First-principles data

Q: What does r²SCAN give for NaLiPd$_2$F$_6$ (R3)?
A: The mean Bader charge (Na) is 0.90 e, the mean Bader charge (Li) is 0.93 e, the mean Bader charge (Pd) is 1.29 e and the mean Bader charge (F) is -0.74 e.

Task: estimate the r²SCAN result for Ti$_3$FeAl$_3$Si$_2$ (P-62m).
Answer: mean Bader charge (Ti) 1.28 e, mean Bader charge (Fe) -3.58 e, mean Bader charge (Al) 1.59 e and mean Bader charge (Si) -2.52 e

Task: estimate the r²SCAN result for Li$_7$Sn$_3$ (P2$_1$/m).
Answer: mean Bader charge (Li) 0.85 e and mean Bader charge (Sn) -1.99 e

Task: estimate the r²SCAN result for BaZnInGa$_2$ (Imm2).
Answer: mean Bader charge (Ba) 1.21 e, mean Bader charge (Zn) -0.29 e, mean Bader charge (In) -0.14 e and mean Bader charge (Ga) -0.39 e